{"formula": "gas-phase ion-pair process e + ClNO2 → ClNO⁺ + O⁻ + e with the cation as an ion–neutral complex", "xc": "r²SCAN-D4//ωB97X-D3(BJ)", "remark": "not checked against measurements", "thermochemical reaction threshold ΔE(0 K) [eV]": 12.62}
{"formula": "loss of one Cl atom from adsorbed SiCl2CH3 to the Ru(0001) surface, leaving SiClCH3* and Cl*", "xc": "harmonic transition-state theory on r²SCAN+rVV10//rev-vdW-DF2", "remark": "the same calculation in rev-vdW-DF2 missed its lab check on barriers", "decadic logarithm of the forward rate coefficient in s⁻¹ at 200 °C": 11.6, "decadic logarithm of the forward rate coefficient in s⁻¹ at 300 °C": 11.7, "decadic logarithm of the forward rate coefficient in s⁻¹ at 400 °C": 11.9, "log₁₀(k_−1/s⁻¹), reverse step, per site with θ = 1 for each reacting adsorbate, T = 300 °C": 4.0}
{"formula": "pristine amorphous HfO2 surface", "case": "reaction Hf(acnac)2* + Hacnac(g) → Hf(acnac)3* + H* (on O) (acnac = 4-iminopent-2-en-2-olate) at a top Hf atom (originally bonded to 5 O), 1.19 nm² cell", "xc": "ωB97M-V//r²SCAN+rVV10", "remark": "not checked against measurements; a state may be metastable; crowded by its periodic images; one patch of a glass that a learned potential made", "ligand-uptake reaction energy [eV]": -1.34}
{"formula": "Si(111) surface with each topmost Si atom bonded to one H atom", "case": "etch step (*Si)GeCl3 + H2O(g) → *SiH + GeCl3(OH)(g) (H2O breaking the last Ge-Si back bond), 1.15 nm² cell", "xc": "r²SCAN+rVV10", "change in outward dipole moment per cell from the initial surface to the transition state [e Å]": 0.49, "Hirshfeld charge of the reacting Si in the TS [e]": -0.06, "Hirshfeld charge of the reacting Ge in the TS [e]": 0.44, "Hirshfeld charge of the reacting O in the TS [e]": -0.16, "Hirshfeld charge of the reacting H in the TS [e]": 0.05, "outward dipole difference per cell, μ_final − μ_initial, between the surfaces after and before the step, with any gaseous product desorbed [e Å]": 0.42}